With r2SCAN meta-GGA, we obtain for V_O near the SiO₂/Al₀.₂₅Ga₀.₇₅N interface on the polar faces of Al₀.₂₅Ga₀.₇₅N (1.0 Å into the amorphous SiO2 from interface 1, the metal face, (0001), of Al0.25Ga0.75N against SiO2) (remark: one site in one model; a metastable level in HSE06; includes a wider rearrangement of the stack; the same calculation in HSE06 missed its lab check) a transition level above valence band of Al0.25Ga0.75N (+2/+1) of 2.01 eV.